- densified non-crystalline SiO2, one HCl molecule, at rest in the lowest-energy site of one cell, centered 2.73 Å from the nearest atom of the pristine glass, shortest contact H–O 1.70 Å: r2SCAN+rVV10 (remark: the glass is a bond-switching model; for the intact gas, which may also react with the glass) highest harmonic frequency of the guest (host atoms fixed) 2550 cm^-1, 2nd highest harmonic frequency from the guest-only partial Hessian 620 cm^-1, 3rd highest harmonic eigenfrequency of the guest with the glass immobilised 370 cm^-1, rigid-host harmonic frequency ω of guest mode 4 (in descending order of frequency) 170 cm^-1, rigid-host harmonic frequency ω of guest mode 5 (in descending order of frequency) 150 cm^-1, rigid-host harmonic frequency ω of guest mode 6 (in descending order of frequency) 120 cm^-1
- porous organosilicate glass (SiCOH) with a CH3:Si ratio of 2:3 (Si27C18O45H54 model), one Kr atom, at rest in the lowest-energy site of one cell, centered 3.05 Å from the nearest atom of the pristine glass, shortest contact Kr–H 3.11 Å: r2SCAN+rVV10 (remark: the glass is a bond-switching model) highest harmonic frequency of the guest (host atoms fixed) 40 cm^-1, 2nd highest harmonic frequency from the guest-only partial Hessian 30 cm^-1, 3rd highest harmonic eigenfrequency of the guest with the glass immobilised 20 cm^-1
- hydrogenated amorphous silicon, with 10% H (modelled as H12Si108), one Ar atom, at one cell's lowest site, centred 2.57 Å from the nearest atom of the undisturbed glass, closest contact Ar to H 2.65 Å, at rest: r2SCAN+rVV10 (remark: a learned potential made the glass) highest harmonic frequency of the guest (host atoms fixed) 100 cm^-1, 2nd highest harmonic frequency from the guest-only partial Hessian 70 cm^-1, 3rd highest harmonic eigenfrequency of the guest with the glass immobilised 50 cm^-1